r2SCAN run on Hg2CdTe2S in Cmc21, (100) surface plane finished: ionisation energy = 5.54 eV